Calculated properties

1. Ta4Nb2C3 in P31m, no. 157, neutral interstitial Ta (Ta_i), 27-atom supercell: r2SCAN meta-GGA largest shift of a host atom 2.097 Å
2. CdZnSiO4 in Cm, no. 8, Au on the Zn site (AuZn) (3-fold site), 1 out of 4: r2SCAN+D3(BJ)-ATM substitution energy 4.6 eV
3. Co2WSi3 in P-4m2, no. 115, Mo on the W site (MoW), 1 out of 4: vdW-DF3-opt1 substitution energy -0.2 eV
4. ZrSi2O6(001) slab in C2/c, no. 15, thickness t = 5.1 Å: GGA-PBEsol electron affinity 3.6 eV